Computed values

compound & space group & case & method & remark & result \\
\hline
MoSeTe & #186 & - & DFT (LDA) & - & hole mass (harmonic mean over directions) 1.089 m_e \\
Ba2ZrTiO6 & P4/mmm & at 8 GPa & PW91 & doubtful & hole mass (harmonic mean over directions) 1.182 m_e \\
BaPbHf$_2$O$_6$ & #123 & - & DFT-PBEsol & doubtful & hole mass (harmonic mean over directions) 1.565 m_e \\
LiCuIn$_2$Te$_4$ & #82 & - & DFT-PBE & - & hole mass (harmonic mean over directions) 0.212 m_e \\
zirconium orthosilicate (ZrSiO$_4$) & #65 & - & DFT-PBE & - & hole mass (harmonic mean over directions) 1.746 m_e \\
K$_6$Cl$_5$I & #65 & - & DFT-PBEsol & - & hole mass (harmonic mean over directions) 1.449 m_e \\
YScAlN3 & Imm2 & - & DFT-PBE & - & hole mass (harmonic mean over directions) 0.381 m_e \\
NaLaSn2O6 & Pmm2 & - & LAK & doubtful & hole mass (harmonic mean over directions) 2.422 m_e \\
SnCdO$_2$ & #99 & cell parameters taken from SnZnO$_2$ & DFT-PBEsol & - & hole mass (harmonic mean over directions) 0.799 m_e \\
Ge2SSe & Pmn21 & - & DFT (LDA) & - & hole mass (harmonic mean over directions) 0.365 m_e; shear modulus (Hill average) 30.86 GPa; Young's modulus (Hill average) 76.17 GPa; Poisson's ratio (Hill average) 0.234 \\
W4SSe7 & Pm & - & DFT (LDA) & - & hole mass (harmonic mean over directions) 0.825 m_e \\
Mg2CdZnTe4 & Cm & - & DFT-PBE & - & hole mass (harmonic mean over directions) 0.348 m_e \\
PbGe$_3$Se$_4$ & #6 & +1.5% (001) biaxial strain & r2SCAN+rVV10 & - & hole mass (harmonic mean over directions) 0.558 m_e; energy relative to the unstrained cell 2.678 meV/atom; mean in-plane stress, positive in tension 1.222 GPa \\
ScInBi$_2$O$_6$ & #146 & under +6.75% shear between [0001] and [11$\bar{2}$0] & DFT-PBE & doubtful & hole mass (harmonic mean over directions) 3.914 m_e \\
InGa2N3 & I-4m2 & +2% uniaxial strain along [001], other dimensions held & DFT-PBE & - & hole mass (harmonic mean over directions) 0.136 m_e; energy relative to the unstrained cell 3.271 meV/atom; uniaxial stress, positive in tension 4.386 GPa \\
Sb3AsSe3 & R3m & +1.2% uniaxial strain along [1-100] & PBE+D3(BJ) & doubtful & hole mass (harmonic mean over directions) 0.759 m_e \\